crystal & symmetry & functional & smallest first-neighbour distance of tellurium [Å] & distance from Te to its farthest first-shell neighbor [Å] \\
\hline
BiSbTe3 & P2/m & r²SCAN+D3(BJ) & 2.985 & 3.225 \\
MgZn$_{3}$S$_{2}$Te$_{2}$ & C2 & hybrid DFT (HSE06) & 2.636 & 2.764 \\
Pt$_{2}$Ge$_{2}$TeS & P2$_{1}$ & DFT (r2SCAN) & 2.596 & 2.638 \\
alpha-arsenic tritelluride & - & r²SCAN+D3(BJ) & 2.639 & 3.271 \\
tellurium disulfide & C2 & HSE06+D3 & 2.418 & 2.418 \\
Be2Hg4TeSe5 & Cm & hybrid DFT (HSE06) & 2.444 & 2.773 \\
ordered GeS0.2Se0.2Te0.6 & No. 8 & hybrid DFT (HSE06) & 2.793 & 3.297 \\